Computed values

[r2SCAN+rVV10] CsNbI3 (space group P6_3/mmc): total magnetic moment per atom = 0.00 μB/atom
[DFT-r2SCAN] EuIr2As2 (space group I4/mmm): maximum local magnetic moment = 6.90 Bohr magnetons, spontaneous magnetization = 0.00 T, Fermi-level spin polarization magnitude = 0.0 %, ferromagnetic stabilization energy relative to the lowest competing magnetic order = -29 meV per magnetic atom
[r2SCAN+rVV10] KEuCu2Te4 (space group P4mm): maximum local magnetic moment = 6.82 Bohr magnetons, spontaneous magnetization = 0.37 T, Fermi-level spin polarization magnitude = 80 %, ferromagnetic stabilization energy relative to the lowest competing magnetic order = 0.0 meV per magnetic atom
[r2SCAN+U] BaFe4O7 (space group Pmmn): total magnetic moment per atom = 0.00 μB/atom